Calculated properties

With r2SCAN+rVV10, we obtain for the reaction O-H* + Ru(acac)2(CO)2 → O-Ru(acac)(CO)2* + Hacac (Ru(acac)2(CO)2 = bis(acetylacetonato)dicarbonylruthenium) at a full inhibitor layer of bis(dimethylamino)dimethylsilane (bound by SiMe2(NMe2)2 + H* → SiC4H12N* + C2H7N; 2.1 per nm²) on a-SiO2 (4.1 OH/nm²) (1.45 nm² cell) (remark: not checked against measurements; a structure isn't fully relaxed; one patch of a glass that a learned potential made; the slab has a lower form; the top may be a constrained point on the way into the layer) a transition-state energy (relative to the separated reactants) of 1.62 eV and a shift of the transition-state energy by the inhibitor (inhibited less uninhibited surface, each at its best site) of 1.83 eV. Calculations on Si(OEt)4 adsorbed on bare Mo(110) (coverage 0.89 per nm², intact) with rev-vdW-DF2 (remark: the same calculation in r2SCAN+rVV10 missed its lab check; partly dissociated, with a bond stretched by over 18%) yield an adsorption energy (negative if bound) of -2.06 eV. Calculations on an O atom (bonded to 1 Si at 1.61 Å and 1 W at 1.95 Å with an angle of 135°; 2.2 Å into the amorphous SiO2 from the electrode's outer plane) in a stack of amorphous SiO2 between W(110) electrodes with 1.8 more O per nm² with PBEsol ΔSCF on r2SCAN geometries (remark: atoms' shifts narrowly missed their lab check; one small model of the interface; the stack has a lower, rebuilt form; the oxide's binding energies are probably too high) yield a core-level O 1s binding energy (from the Fermi level, calibrated to one measured line) of 531.08 eV. With RPBE//rev-vdW-DF2, we obtain for an adlayer of Cp on Si/Ti-terminated C54-TiSi2(131) (axes a < b < c) (1.11 nm² cell) (remark: not checked against measurements; a forced packing, past saturation) a mean formation energy per adsorbate (4.5 per nm², against CH4(g) and H2(g)) of 7.12 eV and a mean formation energy per adsorbate (5.4 per nm², against CH4(g) and H2(g)) of 7.69 eV. Calculations on polar Pca2₁ Hf0.5Zr0.5O2 containing Y on 6.25% of cation sites together with compensating O-site vacancies on 1.56% of O sites ((001) film at +3% biaxial strain, one quasi-random Hf15Zr15Y2O63 cell) with DFT (PBEsol) (remark: not checked against measurements) yield a mean static permittivity (at fixed strain) of 28.6, a static permittivity normal to the film (at fixed strain) of 29.5, a mean optical permittivity of 5.22, a static permittivity along the long axis a (at fixed strain) of 22.8, a static permittivity along b (at fixed strain) of 33.4 and a static permittivity along the polar axis c (at fixed strain) of 29.5. Calculations on gaseous TiO(OH) (name: hydroxooxotitanium) with CCSD(T)//ωB97X-D3(BJ) (remark: not checked against measurements; a ground state's spin is unsure) yield an adiabatic electron affinity of 1.19 eV. With optB88-vdW//rev-vdW-DF2, we obtain for adsorbed Ni(PF3)2 on Al/Ni-terminated NiAl(110) (remark: the same calculation in rev-vdW-DF2 missed its lab check) a formation energy (against Ni(s), HF(g), PH3(g) and H2(g)) of -4.95 eV. With RPBE//rev-vdW-DF2, we obtain for cleavage of CHNH* into CH* and NH* on δ-Ni2Si(100) terminated by Ni (axis convention b < a < c) an activation barrier from the adsorbed reactant of 1.61 eV. With r2SCAN meta-GGA, we obtain for an extra Cl atom in amorphous Ti35Si22N43 (in one cell, at the highest saddle of the easiest endless path, with nearby atoms Ti 2.28, Si 2.48, Ti 2.53, N 2.55, N 2.60, Ti 2.63, Ti 2.68 Å away) (remark: a learned potential made the glass) a Bader charge of Cl of -0.78 e, a rough partial volume of Cl of 13.8 Å³ and a largest displacement of a host atom (one of Ti) of 1.14 Å. Calculations on RuO4 adsorbed on a full inhibitor layer of trimethoxy(propyl)silane (bound by Si(nPr)(OMe)3 → SiC6H15O3* + ½ H2; 1.9 per nm²), less one molecule per cell, on bare Ru(0001) (1.57 nm² cell, gas at 10 Pa) with transition-state theory on optB88-vdW//r2SCAN+rVV10 (remark: not checked against measurements; its electronic state is in doubt; with estimated vibrations) yield a log10 of the equilibrium fractional coverage by the intact molecule, ignoring reactions (250 °C) of 0.0. With rev-vdW-DF2, we obtain for a single Ag adatom on bare wurtzite ZnO(10-10) (unreacted with the surface) (remark: the same calculation in r2SCAN+rVV10 missed its lab check) a binding energy against the free atom (positive if bound) of 1.15 eV. With RPBE at r2SCAN's lattice, we obtain for the C–Bi complex (C_Si–Bi_Si) in diamond cubic elemental silicon (Fd-3m) (charge -1, Cs but nearly C3v symmetry, local vibrational mode: the 2nd highest of 2) a harmonic wavenumber (64-site cell, one k-point) of 687 cm-1.